Simulation summary

[HSE06 hybrid DFT] Cr0.062Mg0.938O (Fm-3m), random solid solution: calculated band gap = 2.99 eV
[r2SCAN+SOC] MgMn2FeC (P4/mmm): orbital moments (spins along [1 −1 0], Mn) = 0.013 μB, orbital moments (spins along [1 −1 0], Fe) = 0.044 μB, orbital moments (spins along [1 −1 0], C) = -0.003 μB, orbital moments (spins along [0.64 0.64 1], Mn) = 0.011 μB, orbital moments (spins along [0.64 0.64 1], Fe) = 0.048 μB, orbital moments (spins along [0.64 0.64 1], C) = -0.002 μB
[r2SCAN meta-GGA] NaTlHgF6 (P4_2nm): field gradient Vzz (Hg) = 11.7 ×10²¹ V/m², field gradient's asymmetry (Hg) = 0.04, quadrupole coupling size (Hg) = 110 MHz, highest NQR line (Hg) = 54.8 MHz
[r2SCAN meta-GGA] SrAg2Ga2 (I4/mmm): wavelength (dip in reflectance) = 500 nm
[r2SCAN+rVV10] Sn2SeS (R-3m): field gradient Vzz (Sn) = -0.08 ×10²¹ V/m², field gradient's asymmetry (Sn) = 0.00
[r2SCAN+SOC] ordered Hf0.5Ti1.5Mn (P4/mmm): orbital moments (spins along c, Hf) = -0.025 μB, orbital moments (spins along c, Mn) = 0.004 μB, orbital moments (spins along a, Mn) = 0.010 μB
[r2SCAN+SOC] NiRhPt2 (Cmmm): orbital moments (spins along a, Ni) = 0.026 μB, orbital moments (spins along a, Rh) = 0.021 μB, orbital moments (spins along b, Ni) = 0.039 μB, orbital moments (spins along b, Rh) = 0.029 μB, orbital moments (spins along b, Pt) = 0.044 μB
[r2SCAN with HSE06 band edges] BaTi2F10 (C2/c), La substituting for Ba, in the growth limit that most favours this defect (remark: further charges may be stable; Its formation energy is below zero at every Fermi level, so either the crystal takes up this defect in bulk, or a competing phase that would limit it isn't listed): formation energy with Fermi level at valence band top (charge +1) = -4.70 eV, formation energy with Fermi level at valence band top (charge 0) = -0.16 eV
[r2SCAN+SOC] BaLaAuTeSe2 (Cmcm): undoped Seebeck coefficient (a, 600 K) = 179 μV/K, undoped Seebeck coefficient (b, 600 K) = -1110 μV/K, undoped Seebeck coefficient (c, 600 K) = 323 μV/K
[r2SCAN+rVV10 with HSE06 band edges] P4/nmm BiOI(001) on Pnnm PtO2(110) (remark: this method missed its lab check): valence offset (film less substrate) = -0.39 eV, conduction offset (film less substrate) = -0.56 eV
[DD-RSH-CAM] ordered In0.2Al0.8Sb (Imm2), Si substituting for Al, Wyckoff position 4d (0, 0.4, 1.0) (remark: further charges may be stable): transition level above valence band (+1/-1) = 1.36 eV, transition level below conduction band (+1/-1) = 0.26 eV
[r2SCAN+rVV10] Fd-3m LaRu2(111) on F-43m InSb(111)A (remark: this method failed a lab check: work of separation): work of separation = 2.05 J/m²
[r2SCAN+SOC] RhCu (R-3m): magnetic anisotropy constant = -8.16 MJ/m³, magnetic anisotropy energy = -1.3 meV per magnetic atom
[r2SCAN meta-GGA] PdAgAu2 (P4/mmm): field gradient Vzz (Au) = -6.86 ×10²¹ V/m², field gradient's asymmetry (Au) = 0.54, quadrupole coupling size (Au) = 90.8 MHz, highest NQR line (Au) = 47.6 MHz
[r2SCAN+SOC] CoRh3 (Imm2): magnetic anisotropy constant = 0.13 MJ/m³, magnetic anisotropy energy = 0.042 meV per magnetic atom
[HSE06 hybrid DFT] amorphous InGaZnO4, Cu on Ga's site (remark: this method failed its lab check; a learned potential made the glass): standard deviation over sites of the transition level above valence band (0/-1) = 0.13 eV
[r2SCAN with HSE06 band edges] Hf3SiO8 (I-42m), Mn substituting for Hf, Wyckoff position 4d (0, 0.5, 0.25): transition level above valence band (-1/-2) = 3.31 eV, transition level below conduction band (-1/-2) = 3.01 eV
[r2SCAN+rVV10] P63mc BeO(0001)A on Pnma YScO3(110): work of separation = 2.01 J/m², shortest distance across = 1.61 Å, interface dipole = 1.11 eV
[r2SCAN meta-GGA] VFeSb (P-3m1): volume = 16.2 Å³/atom
[r2SCAN+SOC] Ru2FeSi (P4/mmm): orbital moments (spins along a, Fe) = 0.057 μB
[r2SCAN meta-GGA] SrYNi2P2 (P-3m1): lowest plasmon = 14.94 eV, width of hyperbolic range = 0.15 eV
[r2SCAN with HSE06 band edges] BaSnSi3O9 (P-6c2), Al substituting for Sn, in the growth limit that most favours this defect (remark: further charges may be stable): formation energy with Fermi level at valence band top (charge 0) = 1.55 eV
[r2SCAN+SOC] SrSnS2 (Cm) (remark: The undoped crystal's own electrons and holes change the coefficient by 10 μV/K or more up to 10¹⁸ per cm³ at 900 K, and the second set's often at heavier doping and lower temperature too. Those values hang on the gap, and on giving electrons and holes the same relaxation time. r2SCAN usually makes a gap too narrow. HSE06 gives these bands a gap of 0.82 eV): undoped Seebeck coefficient (second, 600 K) = 0 μV/K
[r2SCAN meta-GGA] Fr2CuF8 (I4/mmm): electrons per atom (filled shells, Cu 3d) = 8.6, band centre from the valence band top (filled shells, Cu 3d) = -4.20 eV, electrons per atom (filled shells, F 2p) = 5.4, band centre from the valence band top (filled shells, F 2p) = -2.34 eV
[r2SCAN+rVV10] AuInSnSe3 (Cmcm), 197Au Mössbauer spectrum: quadrupole splitting (Au) = -3.82 mm/s, field gradient Vzz (Au) = -35.9 ×10²¹ V/m², field gradient's asymmetry (Au) = 0.10
[r2SCAN+SOC] AgBiMnCl6 (P-31c): orbital moments (spins along c, Mn) = 0.005 μB, orbital moments (spins along [1 −1 0], Mn) = 0.005 μB
[HSE06+SOC] In0.3125Al0.4375Ga0.25N/Ga0.8125In0.1875N heterojunction grown on ZnO(0001) (remark: this method failed a lab check: barrier for holes): hole barrier from the first layer into the second = -0.202 eV
[r2SCAN with HSE06 band edges] Ba2Sn (Pnma), Gd substituting for Ba, Wyckoff position 4c at (0.15, 0.25, 0.58), growth conditions giving the defect its lowest formation energy (remark: further charges may be stable): formation energy with Fermi level in mid gap = 0.16 eV
[r2SCAN with HSE06 band edges] Ca2TiSnSi2O10 (P-1), Si vacancy (remark: further charges may be stable): unpaired electrons (charge +4) = 2
[r2SCAN meta-GGA] β-BaP2O6: rms displacement at 298 K (O, a) = 0.105 Å, rms displacement at 298 K (O, b) = 0.109 Å, rms displacement at 298 K (O, c) = 0.114 Å
[HSE06+SOC] Y4C7 (P2_1/c): undoped Seebeck coefficient (third, 900 K) = 38 μV/K
[r2SCAN+U] Eu (Cmme): Neel temperature = 414 K, mean field temperature = 512 K, Curie Weiss temperature = 258 K, magnon bandwidth = 52 meV, fastest magnon speed = 8.6 km/s, slowest magnon speed = 7.1 km/s; vs measured: Eu (bcc, Im-3m): Néel temperature = 87 K (spiral order), Curie-Weiss temperature = 100 K (polycrystal or directional average)